Simulation summary

- Ni2Zr25Br48 (R3m), (10-11) surface: r²SCAN+rVV10 surface energy 0.6 J/m^2